{"compound": "TaNb3AsP3", "space_group": "Cm", "method": "GGA-PBEsol", "minimum first-shell distance around Ta [Å]": 2.503, "d_max from Ta to its first coordination shell [Å]": 2.594}